Computed values

Li2CuNbS4 (Pmn21) was studied in r2SCAN meta-GGA, where its dNN(Nb–S) equals 2.28 angstrom, its dNN(Cu–S) equals 2.29 angstrom and its dNN(Li–S) equals 2.44 angstrom.

tetragonal Cs2SeBr2Cl4 (I4/mmm) was studied in r2SCAN+rVV10, where its magnitude of e²qQ/h at the Cl site equals 42.4 MHz and its highest nuclear quadrupole resonance frequency of chlorine equals 21.2 MHz.

Within r2SCAN meta-GGA, MgAl3SiO6(BO3) (Pnma) is found to have an elastic stiffness C11 of 251 GPa, an elastic stiffness C12 of 55.9 GPa, an elastic stiffness C13 of 76.7 GPa, an elastic stiffness C22 of 297 GPa, an elastic stiffness C23 of 130 GPa and an elastic stiffness C33 of 349 GPa.

hexagonal La3FeGa5 (P-62m) was studied in r2SCAN meta-GGA, where its E_form equals -0.52 eV/atom.